When Rh-for-Zr substitution in amorphous Ru50Zr50 (averaged over sites) is calculated with DFT-r2SCAN (remark: not checked against measurements; a learned potential made the glass; some hops end in hardly any well; only 1 site gave a value; sites were chosen for an easy hop of the host's atom), the vacancy exchange barrier with a neighboring Zr vacancy is 0.39 eV. We ran PBEsol on r²SCAN geometries on W-for-Zr substitution in amorphous Zr41Si11N48 (averaged over sites) (remark: not checked against measurements; a learned potential made the glass; some hops don't start from their lowest state; sites were chosen for an easy hop of the host's atom) and found that its vacancy exchange barrier with a neighboring Zr vacancy is 2.08 eV. When Cu on Zr's site in amorphous ZrB2 (mean over sites) is calculated with RPBE on r²SCAN geometries (remark: not checked against measurements; a learned potential made the glass; some hops end in hardly any well; sites were chosen for an easy hop of the host's atom), the vacancy exchange barrier with a neighboring Zr vacancy is 0.60 eV. We ran DFT-r2SCAN on Au-for-Zr substitution in amorphous Zr61Ni39 (averaged over sites) (remark: not checked against measurements; a learned potential made the glass; only 1 site gave a value; sites were chosen for an easy hop of the host's atom) and found that its vacancy exchange barrier with a neighboring Zr vacancy is 1.62 eV.